Simulation summary

Calculations on a sheet of WMoTe4 (+2% biaxial strain in its plane) with PBE yield a directionally averaged hole effective mass (harmonic mean) of 0.486 mₑ, an energy relative to the unstrained structure of 9.373 meV per atom and an avg. in-plane σ2D (tension > 0) of 1.937 N/m. With GFN1-xTB (tight binding), we obtain for InB7N8 in Amm2 (at 2 GPa) an average volume per atom of 10.1 Å3/atom.